Calculated properties

| formula | symmetry | system | method | remark | highest Γ-point phonon frequency [cm-1] |
|---|---|---|---|---|---|
| CdZnTe2 | P3m1 | -3% equibiaxial strain in (0001) | PBEsol | without LO-TO splitting | 183 |